## amorphous In-Zn oxide (In:Zn = 5:1), nearest metal to an H on metal at an O vacancy holding two H (charge 0)
r²SCAN results
remark: such values missed their lab check, which had only other elements; a learned potential made the glass; some sites aren't minima in HSE06; some sites include a lasting rearrangement of the glass
mean magnitude of the ¹¹⁵In quadrupolar coupling constant C_Q over 12 sites where that atom is In: 258 MHz
¹¹⁵In C_Q magnitude (min. of 12 In sites): 138 MHz
highest absolute value of C_Q(¹¹⁵In) across 12 sites occupied by indium: 397 MHz
variability (1 SD) in the magnitude of the ¹¹⁵In QCC (C_Q) across 12 In-occupied sites: 82 MHz
⟨abs(C_Q)⟩ of ¹¹⁵In over 6 sites bonded to 4 O and 1 H: 268 MHz
⟨abs(C_Q)⟩ of ¹¹⁵In over 3 sites bonded to 5 O and 1 H: 303 MHz